First-principles data

PBEsol on HSE06 geometries predicts that Os on Al's site in α-Al2O3 (R-3c) (charge 0, spin 1/2, about C3 symmetry, nucleus: O with 3 Al at 1.82 to 1.96 Å and 1 Os at 2.02 Å, 2.02 Å from the atom with the most spin, mean of 3 alike) has a ¹⁷O Fermi contact term of -1.66 MHz, a uniaxial hyperfine constant b of the oxygen-17 nucleus (A∥ = a + 2b) of -5.91 MHz, an electric quadrupole interaction constant eQV_zz/h of O-17 of -3.16 MHz and a net spin within the atom's Voronoi cell of 0.042 electrons.
HSE06 predicts that Si_Hf–O_i in orthorhombic HfO2 (hafnium oxide) (#29) (charge +1, spin 1/2, about C1 symmetry, nucleus: O with 4 Hf at 2.10 to 2.27 Å, 3.47 Å from the atom with the most spin) (remark: the electron may be partly the host's own) has a ¹⁷O Fermi contact term of -8.24 MHz, a uniaxial hyperfine constant b of the oxygen-17 nucleus (A∥ = a + 2b) of -4.97 MHz, an electric quadrupole interaction constant eQV_zz/h of O-17 of -1.38 MHz, a quadrupole asymmetry parameter of 0.53, a net spin within the atom's Voronoi cell of 0.027 electrons and a s-orbital spin population in the atom's PAW sphere of 0.001 electrons.
r²SCAN on HSE06 geometries predicts that Hf on Si's site next to P on Si's site in α-quartz SiO2 (P3221) (charge 0, spin 1/2, about C1 symmetry, nucleus: O with 1 Si at 1.63 Å, 1 P at 1.73 Å and 1 Hf at 2.82 Å, 1.73 Å from the atom with the most spin) (remark: this charge is never the stable one; in a test radical the isotropic part was over 25% off the all-electron value) has a ¹⁷O Fermi contact term of -168 MHz and a uniaxial hyperfine constant b of the oxygen-17 nucleus (A∥ = a + 2b) of -28.0 MHz.
PBEsol on HSE06 geometries predicts that N on O's site next to Si on Hf's site in HfZrO4 (Pc) (polar orthorhombic phase, Hf and Zr in alternate (001) planes, charge +2, spin 1/2, on the O site with 2 Hf and 2 Zr at a mean 2.19 Å, about C1 symmetry, nucleus: O with 1 Hf at 2.07 Å and 2 Zr at 2.11 to 2.18 Å, 2.51 Å from the atom with the most spin) has a ¹⁷O Fermi contact term of -23.5 MHz, a uniaxial hyperfine constant b of the oxygen-17 nucleus (A∥ = a + 2b) of -11.7 MHz, an electric quadrupole interaction constant eQV_zz/h of O-17 of 0.83 MHz and a net spin within the atom's Voronoi cell of 0.074 electrons.
HSE06 gives C on O's site next to Li on Ga's site in β-Ga2O3 (C2/m) (charge +1, spin 1/2, on the Ga site with 6 O at a mean 2.00 Å and the O site with 4 Ga at a mean 2.01 Å, about Cs symmetry, nucleus: O with 1 C at 1.39 Å and 1 Ga at 1.90 Å, 1.39 Å from the atom with the most spin, mean of 2 alike) (remark: this charge is never the stable one) a ¹⁷O Fermi contact term of -23.4 MHz, a uniaxial hyperfine constant b of the oxygen-17 nucleus (A∥ = a + 2b) of -16.1 MHz, an electric quadrupole interaction constant eQV_zz/h of O-17 of -8.72 MHz, a quadrupole asymmetry parameter of 0.76, a net spin within the atom's Voronoi cell of 0.090 electrons and a s-orbital spin population in the atom's PAW sphere of 0.003 electrons.
HSE06 gives B_Mg–Na_Mg in periclase (magnesium oxide) (charge -1, spin 1/2, about Cs symmetry, nucleus: O with 1 B at 1.52 Å, 4 Mg at 2.08 to 2.44 Å and 1 Na at 2.19 Å, 1.52 Å from the atom with the most spin, mean of 2 alike) a ¹⁷O Fermi contact term of -61.4 MHz, a uniaxial hyperfine constant b of the oxygen-17 nucleus (A∥ = a + 2b) of -5.94 MHz, an electric quadrupole interaction constant eQV_zz/h of O-17 of -4.89 MHz, a quadrupole asymmetry parameter of 0.37, a net spin within the atom's Voronoi cell of 0.043 electrons and a s-orbital spin population in the atom's PAW sphere of 0.006 electrons.
HSE06 gives Si_Hf–Y_Hf in zircon-type hafnium silicate (charge -2, spin 1/2, about C1 symmetry, nucleus: O with 2 Si at 1.65 to 1.70 Å and 1 Y at 2.39 Å, 1.7 Å from the atom with the most spin) a ¹⁷O Fermi contact term of -64.3 MHz, a uniaxial hyperfine constant b of the oxygen-17 nucleus (A∥ = a + 2b) of -7.22 MHz, an electric quadrupole interaction constant eQV_zz/h of O-17 of -5.81 MHz, a quadrupole asymmetry parameter of 0.17, a net spin within the atom's Voronoi cell of 0.044 electrons and a s-orbital spin population in the atom's PAW sphere of 0.007 electrons.
PBEsol on HSE06 geometries gives Ta_Zr–O_i in monoclinic zirconia (#14) (charge 0, spin 1/2, about C1 symmetry, nucleus: O with 3 Zr at 2.06 to 2.12 Å, 4.4 Å from the atom with the most spin) (remark: this charge is never the stable one) a ¹⁷O Fermi contact term of -5.34 MHz, a uniaxial hyperfine constant b of the oxygen-17 nucleus (A∥ = a + 2b) of -4.27 MHz, an electric quadrupole interaction constant eQV_zz/h of O-17 of -0.61 MHz and a net spin within the atom's Voronoi cell of 0.026 electrons.
DD-PBE0 on HSE06 geometries predicts that the Tc_Ge defect in rutile germanium dioxide (charge +2, spin 1/2, about D2h symmetry, nucleus: O with 3 Ge at 1.87 to 1.92 Å, 4.4 Å from the atom with the most spin, mean of 8 alike) has a ¹⁷O Fermi contact term of -0.49 MHz, a uniaxial hyperfine constant b of the oxygen-17 nucleus (A∥ = a + 2b) of -0.45 MHz, an electric quadrupole interaction constant eQV_zz/h of O-17 of 7.91 MHz and a net spin within the atom's Voronoi cell of 0.002 electrons.
DD-PBE0 on HSE06 geometries gives the Se_O defect in bixbyite indium oxide (charge +1, spin 1/2, about C1 symmetry, nucleus: O with 4 In at 2.13 to 2.27 Å, 3.19 Å from the atom with the most spin) (remark: this charge is never the stable one) a ¹⁷O Fermi contact term of -23.4 MHz, a uniaxial hyperfine constant b of the oxygen-17 nucleus (A∥ = a + 2b) of -8.90 MHz, an electric quadrupole interaction constant eQV_zz/h of O-17 of -2.14 MHz and a net spin within the atom's Voronoi cell of 0.055 electrons.